formula & space group & functional & mean distance from La to its 7 nearest neighbours [Å] & mean distance from Y to its 7 nearest neighbours [Å] \\
\hline
LaY3O6 & Cm & DFT-PBEsol & 2.465 & 2.382 \\